Simulation summary

At the r²SCAN+rVV10 level, Rb2Po2O5 (space group I-4m2, #119) shows a mass density of 6.17 g/cm3 and a cohesive energy of 3.58 eV atom⁻¹. According to r²SCAN, Ti2AlLiN4 (space group P2/m, #10) has a mass density of 4.28 g/cm3, an energy above the lowest-energy combination of other phases of 139 meV/atom and a cohesive energy of 5.69 eV atom⁻¹. At the r²SCAN+rVV10 level, Na2TlBS3 (space group Cm) shows a mass density of 3.94 g/cm3 and a cohesive energy of 3.70 eV atom⁻¹. According to r²SCAN+rVV10, SnBa3N (space group Pnma, #62) has a mass density of 5.41 g/cm3, an energy above the lowest-energy combination of other phases of 55 meV/atom, a cohesive energy of 3.73 eV atom⁻¹ and a density of states at the Fermi level of 0.23 per eV per atom. According to r²SCAN, Sc7CoI12 (space group R-3, #148) has a mass density of 4.66 g/cm3, an energy above the lowest-energy combination of other phases of -20 meV/atom and a cohesive energy of 3.66 eV atom⁻¹. At the r²SCAN level, ZnAs2N4 (space group Fd-3m, #227) shows a mass density of 6.34 g/cm3, an energy above the lowest-energy combination of other phases of 404 meV/atom and a cohesive energy of 3.47 eV atom⁻¹. At the r²SCAN+rVV10 level, TiGeTe6 (space group C2/m, #12) shows a mass density of 6.18 g/cm3, an energy above the lowest-energy combination of other phases of -13 meV/atom and a cohesive energy of 3.34 eV atom⁻¹. In experiments on TiGeTe6 (monoclinic), the density is 6.39 g/cm³ (single crystal, 113 K, X-ray density). At the GGA-PBEsol level, Cd5PtY3 (space group P-6, #174) shows a mass density of 8.37 g/cm3 and a density of states at the Fermi level of 0.72 per eV per atom. According to r²SCAN, AgGaSiSe4 (space group P2221) has a mass density of 4.84 g/cm3, an energy above the lowest-energy combination of other phases of 6 meV/atom and a cohesive energy of 3.46 eV atom⁻¹. In the lab, AgGaSiSe4 (orthorhombic) shows a density of 5.003 g/cm³ (180 K, calculated from X-ray cell). According to r²SCAN, lanthanum trihydride (space group P63cm, #185) has a mass density of 4.82 g/cm3 and an energy above the lowest-energy combination of other phases of -35 meV/atom. In the lab, LaH3 (cubic, Fm-3m) shows a density of 5.36 g/cm³ (298 K). At the r²SCAN+rVV10 level, Ta2BaS4 (space group Pmm2, #25) shows a mass density of 6.82 g/cm3 and a cohesive energy of 6.10 eV atom⁻¹. According to r²SCAN, Re7Sr4O28Cl (space group P1, #1) has a mass density of 4.53 g/cm3, an energy above the lowest-energy combination of other phases of 24 meV/atom and a cohesive energy of 5.71 eV atom⁻¹. At the r²SCAN+rVV10 level, MgBr2 (space group Ibam) shows a mass density of 3.22 g/cm3, an energy above the lowest-energy combination of other phases of 126 meV/atom and a cohesive energy of 3.18 eV atom⁻¹. Experiment gives MgBr2 (P-3m1) a density of 3.7 g/cm³ (298 K) and a cohesive energy of 3.12 eV per atom (heats of formation). According to r²SCAN+rVV10, β-NaFeO2-type magnesium silicon nitride has a mass density of 3.16 g/cm3, an energy above the lowest-energy combination of other phases of -215 meV/atom and a cohesive energy of 5.48 eV atom⁻¹. Experimentally, MgSiN2 (Pna21) has a density of 3140 kg/m³ (ceramic, 300 K). According to r²SCAN, SnPt3Mg3Sb2 (space group Imm2, #44) has a mass density of 9.07 g/cm3, an energy above the lowest-energy combination of other phases of 2 meV/atom, a cohesive energy of 4.16 eV atom⁻¹ and a density of states at the Fermi level of 0.40 per eV per atom. At the r²SCAN level, Hf2CN4 (space group P-3m1, #164) shows a mass density of 8.21 g/cm3, an energy above the lowest-energy combination of other phases of -41 meV/atom and a cohesive energy of 6.93 eV atom⁻¹.